First-principles data

We ran GFN1-xTB (tight binding) on a 2D form of Mo1 S1 Se1 and found that its average in-plane Young's modulus of the sheet is 76.31 N/m.
We ran DFT-PBE on SnGe2SiO8 (Pmmm) and found that its lattice parameter a is 2.944 Å, its cell parameter along the b axis is 6.368 Å, its length of lattice vector c is 6.431 Å, its mass density is 5.787 g/cc, its average nearest-neighbor distance ⟨d$_{NN}$⟩ is 1.891 Å and its shortest O–neighbor distance in the first coordination shell is 1.845 Å.
When O8 Si2 Sn1 Ti1 (Pm) is calculated with MACE-MPA-0 (machine-learned potential), the Voigt–Reuss–Hill shear modulus is 132.6 GPa, the Young's modulus E in the Hill approximation is 332.0 GPa, the isotropic Poisson ratio (VRH) is 0.252, the longitudinal sound speed in the polycrystalline material is 8.971 km s⁻¹, the transverse sound velocity v$_t$ of the polycrystalline aggregate is 5.165 km s⁻¹ and the Debye characteristic temperature from elastic data is 798.9 K.
When Hf3TiO8 (P2/m) (at 6 GPa) is calculated with DFT-r2SCAN, the lattice parameter a is 4.709 Å, the cell parameter along the b axis is 3.140 Å, the length of lattice vector c is 9.428 Å, the mass density is 8.472 g/cc, the average nearest-neighbor distance ⟨d$_{NN}$⟩ is 2.014 Å and the shortest Hf–neighbor distance in the first coordination shell is 2.051 Å.